| crystal | system | theory | nitrogen-silicon distance in the transition-state geometry, for the bond that forms [angstrom] | silicon-fluorine distance in the transition-state geometry, for the bond that forms [angstrom] | r(Si-N) at the TS, bond broken [angstrom] | r(F-Si) at the TS, bond broken [angstrom] | lower bound on the barrier's imaginary frequency along the reaction coordinate at the transition state [1/cm] |
|---|---|---|---|---|---|---|---|
| (0001) face of beta-Si₃N₄ bearing 6.0 fluorine atoms and 6.0 NH per square nanometer | ligand transfer F* + Si(CH3)3(NMe2) → NMe2* + SiF(CH3)3, which hands NMe2 to a top Si atom (originally bonded to 3 N and 1 F), lateral cell area of 1.50 nm² | r2SCAN+rVV10 | 1.92 | 1.82 | 2.04 | 2.28 | 144 |